Computed values

According to GGA-PBEsol, YTaN2O [Pmc21] (remark: without LO-TO splitting) has a maximum zone-center phonon frequency (no LO-TO splitting) of 917 1/cm.
At the HSE level, tetragonal ZrScP [P4/nmm] (lattice fixed to that of ScTiP) shows a density of states N(E) averaged over approximately EF ± 0.2 eV of 0.596 states/eV per atom.
According to HSE06+D3, rhombohedral Sb₂S₂Se [R-3m] ((0001) plane strained biaxially by -2.25%, remaining dimensions unchanged) (remark: without LO-TO splitting) has a maximum zone-center phonon frequency (no LO-TO splitting) of 311 1/cm.
At the DD-RSH-CAM level, Al4SnSiTe2 [I-4] (on the lattice of Al4SnSiSe2) shows a computed minimum direct band gap of 1.343 eV.
At the HSE06@PBE level, tetragonal B₂NP [P-4m2] (biaxially strained by +1.6% in the (001) plane) shows a computed minimum direct band gap of 1.298 eV.
According to LDA (VWN), tetragonal GaMnIr₂ [P4/mmm] has a computed bandgap of 0.0 eV.
At the r²SCAN+D3(BJ)-ATM level, monoclinic AlGaS₃ [Cc] ([001] axis strained uniaxially by +1.5%) shows a lowest zone-centre optic mode frequency (negative when imaginary) of 83.60 1/cm, an ε∞ (isotropic average) of 5.009 and a direction-averaged n(0) of 2.238.
According to TM, trigonal MoTiS₂Te₂ [P3m1] has a density of states N(E) averaged over approximately EF ± 0.2 eV of 0.344 states/eV per atom.
At the GGA-PBEsol level, orthorhombic ordered Si₀.₅Ge₀.₅C [Ama2] shows a cell volume per atom of 14 Å³/atom.
According to HSE, cubic SnRhTiLi [F-43m] has a computed minimum direct band gap of 2.099 eV.
According to r²SCAN, rhombohedral AlCu₂Ba [R-3m] has a basal-plane ρλ of 10.58 10⁻¹⁶ Ω m² and a c-axis resistivity scaling figure of merit (ρ0λ) of 44.85 10⁻¹⁶ Ω m².
At the r²SCAN level, Pt2Mo-type MoNi2 [Immm] (-3% biaxial strain in the (001) plane) shows a length of lattice vector a of 2.518 Å, a b-axis length of 3.526 Å, a c of 7.848 Å, a volumetric mass density of 10.17 g/cm3, a mean nearest-neighbor separation of 2.501 Å and a d_min(Mo–first shell) of 2.518 Å.
According to WC, hexagonal ScLaO₃ [P-6m2] has an effective mass of electrons of 0.53 m0.
At the MS-PBEl level, NiTi [P21/m] shows a density of states N(E) averaged over approximately EF ± 0.2 eV of 0.561 states/eV per atom and an average Fermi velocity of 2.617 10⁵ m/s.
According to r²SCAN, KAg2PO3S [Cm] (on the lattice of KNa2PO3S) has a lowest zone-centre optic mode frequency (negative when imaginary) of 25.61 1/cm, an ε∞ (isotropic average) of 3.909 and a direction-averaged n(0) of 1.977.
According to HSE, trigonal Zn₂BeSe₂Te [P3m1] has a computed bandgap of 2.3 eV.
According to GGA-PBEsol, rhombohedral Zn₄SSe₂Te [R3m] has a formation energy from the elements of -0.6 eV per atom.
According to r²SCAN, LaCu4Pd [F-43m] has a formation energy from the elements of -0.3 eV per atom.
According to PET-MAD-S 1.6 (machine-learned potential), tetragonal Sr₃AsIBr₂ [P4/mmm] has a VRH shear modulus G of 22.11 GPa, an E_Hill of 53.88 GPa, a c11 of 74.17 GPa, a c12 of 8.15 GPa, a c13 of 10.28 GPa and a c33 of 81.83 GPa.
At the mBEEF level, monoclinic Cu₄SiGeSe₆ [Cm] (remark: doubtful: it includes the strain energy of another functional's geometry) shows a mixing energy relative to Cu₂GeSe₃ and Cu₂SiSe₃ in the Imm2 structure of -1.672 meV/atom.
According to PET-OMat-S (machine-learned potential), orthorhombic TiTaCN [Pmm2] has a VRH shear modulus G of 134.1 GPa, an E_Hill of 340.1 GPa, a Poisson's ratio (Hill) of 0.268, an isotropic aggregate VP of 6.569 km/s, a transverse sound velocity vt of the polycrystalline aggregate of 3.700 km/s and a Debye temperature from elastic constants of 554.5 K.
According to LDA, tetragonal ordered Mg₀.₂₅Cd₀.₇₅O [I4/mmm] has a density of states N(E) averaged over approximately EF ± 0.2 eV of 0.072 states/eV per atom.
At the r²SCAN level, CuMnAs [P4/nmm] (-3% biaxial strain in the (001) plane, other dimensions held) (remark: not the ground state; doubtful: it relaxed to a cell whose proportions differ from the given one's by over 8%) shows a net magnetic moment μ of 1.4 μB per atom.
At the r²SCAN+D4 level, NaCuC2 [P4/mmm] shows a hole eff. mass (directional harmonic avg.) of 1.571 m0.